First-principles data

compound; space group; system; functional; remark; result
Br₆CaIn₂Pb; R3; -; r2SCAN+SOC; -; atomic volume 37 Å^3/atom
orthorhombic Ba₂In₂O₅; -; under biaxial strain of +1% in the (001) plane; r²SCAN; -; static k value 15
BBa₂ClN₂; R3̄m; -; LDA; without LO-TO splitting; maximum zone-center phonon frequency (no LO-TO splitting) 1761 cm-1
Al₄As₄InN; Imm2; -; r²SCAN; without LO-TO splitting; maximum zone-center phonon frequency (no LO-TO splitting) 479 cm-1